* rock-salt BaTe (Fm-3m): QSGW with the vertex bandgap E_g (QSGW + vertex) 3.12 eV, minimum direct band gap from QSGW with vertex corrections 3.55 eV